cubic indium arsenide (F-43m), substitutional Ge on the As site (Ge_As), in the q = -1 charge state | r²SCAN | distance of the germanium atom from its nominal lattice position: 0.00 Å